AgZn6InTe8 (P-42m) was studied in r2SCAN+rVV10, where its volume equals 29 Å³ per atom.

rhombohedral Ce$_{2}$Fe$_{12}$Co$_{5}$ (R$\bar{3}$m) was studied in r2SCAN, where its volume equals 14 Å³ per atom.

tetragonal CaZr(AsO$_{4}$)$_{2}$ (I$\bar{4}$m2) was studied in B3LYP, where its volume equals 13 Å³ per atom.

triclinic Ba$_{3}$Fe$_{3}$N$_{5}$ (P$\bar{1}$) was studied in r2SCAN, where its volume equals 17 Å³ per atom.